Computed values

r²SCAN predicts that ZrMo2N3 (No. 187) has a density of 8.457 g/cm³, a mean distance to the nearest neighbour of 2.166 Å, a lattice constant a of 2.957 Å, a lattice constant c of 16.87 Å and a mean distance from the Mo site to its 6 nearest neighbours of 2.156 Å.
r²SCAN gives AlGa3Sb4 (P-43m) a density of 5.177 g/cm³, a mean distance to the nearest neighbour of 2.659 Å, a lattice constant a of 6.144 Å, a mean distance from Ga to its 4 nearest neighbours of 2.658 Å and a mean distance from Al to its 4 nearest neighbours of 2.667 Å.
PBEsol gives TaWGe2 (Pm) a density of 12.99 g/cm³, a mean distance to the nearest neighbour of 2.569 Å, a lattice constant a of 2.804 Å, a lattice constant b of 4.766 Å, a lattice constant c of 5.072 Å and a β of the conventional cell of 105.9 °.
r²SCAN predicts that osmium monoboride (OsB) (No. 71) has a density of 15.90 g/cm³, a mean distance to the nearest neighbour of 1.988 Å, a lattice constant a of 2.923 Å, a lattice constant b of 4.972 Å, a lattice constant c of 5.780 Å and a mean distance from the Os site to its 6 nearest neighbours of 2.208 Å.
r²SCAN gives Ta2Al3 (No. 43) a density of 9.188 g/cm³, a mean distance to the nearest neighbour of 2.638 Å, a lattice constant a of 9.144 Å, a lattice constant b of 13.20 Å, a lattice constant c of 5.306 Å and a mean distance from the Ta site to its 13 nearest neighbours of 2.936 Å.
r²SCAN predicts that NaBSiS4 (No. 82) has a density of 2.244 g/cm³, a mean distance to the nearest neighbour of 2.079 Å, a lattice constant a of 5.897 Å, a lattice constant c of 8.093 Å and a mean distance from the Na site to its 4 nearest neighbours of 2.676 Å.
r²SCAN gives ω-niobium metal a density of 8.393 g/cm³, a mean distance to the nearest neighbour of 2.661 Å, a lattice constant a of 4.892 Å, a lattice constant c of 2.661 Å and a mean distance from the Nb site to its first shell of neighbours of 2.995 Å. As measured, Nb (cubic, Im-3m) has a density of 8.57 g/cm³ (298 K).
HSE06 predicts that CaZnO2 (P3121) has a density of 4.119 g/cm³, a mean distance to the nearest neighbour of 2.018 Å, a lattice constant a of 5.474 Å, a lattice constant c of 6.406 Å and a mean distance from the Ca site to its 4 nearest neighbours of 2.295 Å.
r²SCAN gives PNO (No. 81) a density of 2.712 g/cm³, a mean distance to the nearest neighbour of 1.540 Å, a lattice constant a of 4.625 Å, a lattice constant c of 6.983 Å and a shortest distance from P to another atom of 1.532 Å.
r²SCAN gives AgIn2SnBi (No. 156) a density of 8.009 g/cm³, a mean distance to the nearest neighbour of 2.905 Å, a lattice constant a of 4.567 Å, a lattice constant c of 7.636 Å and a mean distance from the Ag site to its 7 nearest neighbours of 2.908 Å.
r²SCAN gives SnSi7 (No. 215) a density of 3.010 g/cm³, a mean distance to the nearest neighbour of 2.400 Å, a lattice constant a of 5.582 Å, a mean distance from Si to its 4 nearest neighbours of 2.403 Å and a mean distance from Sn to its 4 nearest neighbours of 2.530 Å.
r²SCAN+rVV10 predicts that MoSTe (C2/m) has a density of 6.494 g/cm³, a mean distance to the nearest neighbour of 2.526 Å, a lattice constant a of 13.89 Å, a lattice constant b of 3.305 Å, a lattice constant c of 5.705 Å and a β of the conventional cell of 93.49 °.
r²SCAN predicts that TiRh2Al3 (P4/mmm) has a density of 6.527 g/cm³, a mean distance to the nearest neighbour of 2.610 Å, a lattice constant a of 2.944 Å, a lattice constant c of 9.822 Å and a mean distance from the Rh site to its 8 nearest neighbours of 2.570 Å.
r²SCAN gives TiSe2 (Pbca) a density of 5.599 g/cm³, a mean distance to the nearest neighbour of 2.505 Å, a lattice constant a of 6.191 Å, a lattice constant b of 12.28 Å, a lattice constant c of 6.425 Å and a mean distance from the Ti site to its 7 nearest neighbours of 2.644 Å. As measured, TiSe2 (hexagonal, P-3m1) has a density of 5.26 g/cm³.
PBEsol gives BaGd2O3 (No. 164) (remark: not the ground state) a density of 8.716 g/cm³, a mean distance to the nearest neighbour of 2.434 Å, a lattice constant a of 3.509 Å, a lattice constant c of 8.929 Å and a mean distance from the Gd site to its 6 nearest neighbours of 2.404 Å.
r²SCAN+D3(BJ) gives V8TeSe3 (No. 107) a density of 6.579 g/cm³, a mean distance to the nearest neighbour of 2.550 Å, a lattice constant a of 4.452 Å, a lattice constant c of 19.67 Å, a mean distance from Se to its 5 nearest neighbours of 2.524 Å and a mean distance from Te to its 5 nearest neighbours of 2.753 Å.
r²SCAN gives IrSb (P63/mmc) a density of 13.32 g/cm³, a mean distance to the nearest neighbour of 2.711 Å, a lattice constant a of 4.030 Å, a lattice constant c of 5.566 Å and a mean distance from the Sb site to its 6 nearest neighbours of 2.711 Å. In experiments on it, a = 3.978, c = 5.521 Å (NiAs type, 298 K).
r²SCAN predicts that MgGa2SiN4 (No. 121) has a density of 4.690 g/cm³, a mean distance to the nearest neighbour of 1.842 Å, a lattice constant a of 4.540 Å, a lattice constant c of 8.515 Å and a mean distance from the Si site to its 4 nearest neighbours of 1.752 Å.
r²SCAN gives ZnBiTe (No. 31) a density of 7.955 g/cm³, a mean distance to the nearest neighbour of 2.793 Å, a lattice constant a of 3.991 Å, a lattice constant b of 6.010 Å, a lattice constant c of 6.996 Å and a mean distance from the Zn site to its 6 nearest neighbours of 2.872 Å.
r²SCAN predicts that CsK2Bi (No. 225) has a density of 4.106 g/cm³, a mean distance to the nearest neighbour of 3.807 Å, a lattice constant a of 8.792 Å and a mean distance from the Bi site to its 8 nearest neighbours of 3.807 Å.
PBEsol predicts that Ti2TaCu3 (No. 47) has a density of 9.268 g/cm³, a mean distance to the nearest neighbour of 2.687 Å, a lattice constant a of 2.694 Å, a lattice constant b of 3.822 Å, a lattice constant c of 8.134 Å and a mean distance from the Cu site to its 12 nearest neighbours of 2.702 Å.
r²SCAN gives Ag2BaSrSb2 (No. 115) a density of 5.625 g/cm³, a mean distance to the nearest neighbour of 3.183 Å, a lattice constant a of 5.224 Å, a lattice constant c of 7.401 Å and a mean distance from the Ag site to its 4 nearest neighbours of 3.202 Å.
r²SCAN predicts that Lu3Sc3TaO12 (R3) has a density of 7.494 g/cm³, a mean distance to the nearest neighbour of 2.053 Å, a lattice constant a of 9.431 Å, a lattice constant c of 8.912 Å, a mean distance from Sc to its 6 nearest neighbours of 2.152 Å and a mean distance from Lu to its 6 nearest neighbours of 2.215 Å.
r²SCAN predicts that TiWNi2Zn2 (No. 164) has a density of 10.23 g/cm³, a mean distance to the nearest neighbour of 2.469 Å, a lattice constant a of 4.212 Å, a lattice constant c of 5.069 Å and a mean distance from the W site to its 14 nearest neighbours of 2.704 Å.
r²SCAN gives TiSnTe (No. 129) a density of 7.246 g/cm³, a mean distance to the nearest neighbour of 2.930 Å, a lattice constant a of 4.015 Å, a lattice constant c of 8.365 Å and a mean distance from the Ti site to its 9 nearest neighbours of 2.991 Å.
r²SCAN predicts that Ti3Ni3InGa2 (No. 38) has a density of 7.367 g/cm³, a mean distance to the nearest neighbour of 2.468 Å, a lattice constant a of 3.163 Å, a lattice constant b of 11.88 Å, a lattice constant c of 6.888 Å and a mean distance from Ga to its 4 nearest neighbours of 2.446 Å.
r²SCAN gives indium(III) nitride (InN) (No. 216) ((110) plane strained biaxially by -1.5%) a density of 6.971 g/cm³, a mean distance to the nearest neighbour of 2.149 Å, a shortest distance from In to its first shell of neighbours of 2.149 Å, a longest distance from In to its first shell of neighbours of 2.156 Å and a strain normal to the (110) plane of 1.263 %. As measured, unstrained InN (cubic, F-43m) has a density of 6.97 g/cm³ (X-ray).
r²SCAN predicts that molybdenum tetraboride (MoB4) (No. 194) has a density of 5.619 g/cm³, a mean distance to the nearest neighbour of 1.820 Å, a lattice constant a of 2.945 Å, a lattice constant c of 10.95 Å and a mean distance from the Mo site to its 8 nearest neighbours of 2.271 Å. As measured, MoB4 (P63/mmc) has a density of 6.176 g/cm³.
r²SCAN gives TaIr3 (No. 194) a density of 21.24 g/cm³, a mean distance to the nearest neighbour of 2.735 Å, a lattice constant a of 5.540 Å, a lattice constant c of 4.456 Å and a mean distance from the Ir site to its 12 nearest neighbours of 2.754 Å. In experiments on TaIr3 (Pm-3m), the density is 20.6 g/cm³ (approximate).
r²SCAN+D3(BJ) predicts that Ta2NbSnS8 (No. 25) has a density of 5.611 g/cm³, a mean distance to the nearest neighbour of 2.477 Å, a lattice constant a of 3.395 Å, a lattice constant b of 12.21 Å, a lattice constant c of 5.925 Å and a mean distance from the Sn site to its 6 nearest neighbours of 2.593 Å.
PBEsol predicts that TaW5 (Cmmm) has a density of 19.10 g/cm³, a mean distance to the nearest neighbour of 2.737 Å, a lattice constant a of 4.487 Å, a lattice constant b of 9.517 Å, a lattice constant c of 4.480 Å and a mean distance from the W site to its 8 nearest neighbours of 2.745 Å.
r²SCAN+D3(BJ) predicts that ZrPtS4 (No. 8) has a density of 5.727 g/cm³, a mean distance to the nearest neighbour of 2.466 Å, a lattice constant a of 12.05 Å, a lattice constant b of 3.554 Å, a lattice constant c of 5.687 Å and a β of the conventional cell of 99.18 °.